Calculated properties

1. first intermediate of Zr-O bond cleavage in the ZrO2 cluster model Zr(OH)2F-OZr(OH)3 by HF in the presence of H3O⁺ in aqueous solution, 3 further explicit waters, etchant at 1 mol/L, its parts already together, a path on which the metal first binds the new group; at this point: with the bond whole and a new group other than water on the metal: ωB97M-V/SMD//B3LYP-D4 Zr-O Wiberg bond order (bond to the leaving group) 0.93